When Ir on Si's site in 4H-SiC (P63mc) (in its lowest form at each charge) is calculated with DFT (r2SCAN) (remark: not checked against measurements), the lowest principal value of the elastic dipole (positive if it expands the crystal) (charge +1, Fermi level at the valence band top) is 5.3 eV, the middle principal value of the elastic dipole (positive if it expands the crystal) (charge +1, Fermi level at the valence band top) is 9.6 eV and the highest principal value of the elastic dipole (positive if it expands the crystal) (charge +1, Fermi level at the valence band top) is 9.6 eV.